Sc$_4$IrZn (F$\bar{4}$3m) | r2SCAN | avg. Bader vol. (Sc) 14.5 Å3 | avg. Bader vol. (Ir) 34.7 Å3 | avg. Bader vol. (Zn) 27.5 Å3
La4Ge2As (I-42d) | r2SCAN | avg. Bader vol. (La) 24.8 Å3 | avg. Bader vol. (Ge) 35.1 Å3 | avg. Bader vol. (As) 34.2 Å3